Simulation summary

compound, space group, theory, result
triclinic AgCo2F6, "P-1, #2", r2SCAN+U, compression modulus 77 GPa
trigonal Fe4Ir7Ni, "P-3m1, #164", DFT-r2SCAN, Drude plasma energy ħΩ_p 5.57 eV; √⟨v_F²⟩ 4.24 ×10⁵ m/s; interconnect figure of merit ρλ 7.97 ×10⁻¹⁶ Ω m²; lowest Drude plasma frequency 2.16 eV; maximum plasma frequency 6.65 eV; ρ_0λ along the best axis 5.86 ×10⁻¹⁶ Ω m²
Ga2HfCl4F2, C2/m, r2SCAN+rVV10, conduction-band effective mass along b 0.99 m_0; electron m* at 4° relative to the a axis 2.2 m_0; electron mass 4° off the ab-plane normal 6.1 m_0
monoclinic Nb3O9Th, "P21/m, #11", DFT-r2SCAN, n(O 2p) per atom summed over filled states 4.8; O 2p-band center vs. E_F (occupied states) -5.51 eV
rhombohedral InS6Ti3, "R-3, #148", DFT-r2SCAN, L* 64; colour parameter a* 2; b* 15; C*_ab 15
C8HKN4O2, P21/c, r2SCAN+rVV10, electron m* at 2° relative to the a axis 2.2 m_0; electron mass 2° off the ab-plane normal 8.5 m_0; conduction-band effective mass along b 29 m_0
Ba2Cu2Al, R-3m, r2SCAN+rVV10, V/N 30 Å³/atom
Y5In2As, I4/mcm, DFT-r2SCAN, principal component of the electric field gradient at the indium site -9.58 ×10²¹ V/m²; η_Q(In) 0.31; absolute value of the nuclear quadrupole coupling constant of indium 179 MHz; highest ν_NQR(In) 29.6 MHz; principal component of the electric field gradient at the arsenic site -8.66 ×10²¹ V/m²; η_Q(As) 0.00